Mg₂PdO₄ (space group Cmmm), Pt_Pd, on 1 of 4 sublattice sites by HSE06 -> calculated maximum bandgap in the neighbourhood of the Fermi energy 3.253 eV, calculated ε(lowest unoccupied) − ε(highest occupied) 3.253 eV
Ca₄TiN₄ (space group P1̄) by B1WC -> calculated maximum bandgap in the neighbourhood of the Fermi energy 2.535 eV, calculated ε(lowest unoccupied) − ε(highest occupied) 2.535 eV